Computed values

HfZr2Ni2 (C2/m), (10-1) surface, no spin by r²SCAN => work function 3.22 eV